Calculated properties

compound  case  method  oxygen-17 quadrupole coupling constant (QCC) [MHz]  local spin population from Voronoi analysis [electrons]
monoclinic HfO2  barium–tungsten complex (Ba_Hf–W_Hf), charge -1, spin 1/2, about C1 symmetry, nucleus: O with 1 W at 1.92 Å and 2 Hf at 2.09 to 2.19 Å, 1.92 Å from the atom with the most spin  r²SCAN on HSE06 geometries  -1.94  0.065